{"formula": "Si2Se", "sg": "Cmcm", "case": "temperature: 300, mass of: Se, mass: 28.0", "xc": "Boltzmann equation in r²SCAN+rVV10, with Se's mass set to 28", "remark": "without scattering by electrons", "κl,b (300 K, BTE, r2SCAN, mass substitution on one element) [W m-1 K-1]": 2.91, "κL along c at room temperature (r2SCAN BTE, mass of one atomic species changed) [W m-1 K-1]": 46.88}
{"formula": "O1 Sc2 Tl2 Y2", "sg": "No. 139", "case": "temperature: 300, mass of: Tl, mass: 69.7", "xc": "Boltzmann equation in r²SCAN, with Tl's mass set to 69.7", "remark": "without scattering by electrons; metallic, and in good metals electrons carry most of the heat; the lattice part leaves out scattering by electrons, so may be too high", "κl,b (300 K, BTE, r2SCAN, mass substitution on one element) [W m-1 K-1]": 9.22, "κL along c at room temperature (r2SCAN BTE, mass of one atomic species changed) [W m-1 K-1]": 3.18}
{"formula": "Ge1 Sc4 Te4", "sg": "No. 12", "case": "temperature: 300, mass of: Sc, mass: 127.6", "xc": "Boltzmann equation in r²SCAN, with Sc's mass set to 127.6", "remark": "without scattering by electrons", "κl,b (300 K, BTE, r2SCAN, mass substitution on one element) [W m-1 K-1]": 4.97, "κL along c at room temperature (r2SCAN BTE, mass of one atomic species changed) [W m-1 K-1]": 2.97}
{"formula": "Al1 Gd3 S7 Zn1", "sg": "No. 173", "case": "temperature: 300, mass of: Zn, mass: 16.0", "xc": "Boltzmann equation in r²SCAN, with Zn's mass set to 16", "remark": "without scattering by spins", "κl,b (300 K, BTE, r2SCAN, mass substitution on one element) [W m-1 K-1]": 1.30, "κL along c at room temperature (r2SCAN BTE, mass of one atomic species changed) [W m-1 K-1]": 2.05}
{"formula": "HgSnAs2", "sg": "I-42d", "case": "temperature: 300, mass of: Hg, mass: 112.4", "xc": "Boltzmann equation in r²SCAN+rVV10, with Hg's mass set to 112.4", "remark": "without scattering by electrons", "κl,b (300 K, BTE, r2SCAN, mass substitution on one element) [W m-1 K-1]": 1.57, "κL along c at room temperature (r2SCAN BTE, mass of one atomic species changed) [W m-1 K-1]": 1.49}
{"formula": "Eu1 Gd3 S4", "sg": "No. 47", "case": "temperature: 300, mass of: S, mass: 128.0", "xc": "Boltzmann equation in r²SCAN, with S's mass set to 128", "remark": "without scattering by electrons or spins; metallic, and in good metals electrons carry most of the heat; the lattice part leaves out scattering by electrons, so may be too high", "κl,b (300 K, BTE, r2SCAN, mass substitution on one element) [W m-1 K-1]": 22.66, "κL along c at room temperature (r2SCAN BTE, mass of one atomic species changed) [W m-1 K-1]": 18.79}
{"formula": "Gd5 O12 Y3", "sg": "No. 24", "case": "temperature: 300, grain: 20, mass of: Gd, mass: 88.9", "xc": "Boltzmann equation in r²SCAN, with Gd's mass set to 88.9", "remark": "without scattering by spins", "κl,b (300 K, BTE, r2SCAN, mass substitution on one element) [W m-1 K-1]": 11.56, "κL along c at room temperature (r2SCAN BTE, mass of one atomic species changed) [W m-1 K-1]": 11.43, "average lattice thermal conductivity at room temperature for a grain size of 20 nm (BTE, r2SCAN, atomic mass of one element modified) [W m-1 K-1]": 3.49}
{"formula": "B4 Ca1", "sg": "No. 62", "case": "temperature: 300, mass of: Ca, mass: 24.3", "xc": "Boltzmann equation in r²SCAN, with Ca's mass set to 24.3", "remark": "without scattering by electrons", "κl,b (300 K, BTE, r2SCAN, mass substitution on one element) [W m-1 K-1]": 37.06, "κL along c at room temperature (r2SCAN BTE, mass of one atomic species changed) [W m-1 K-1]": 31.45}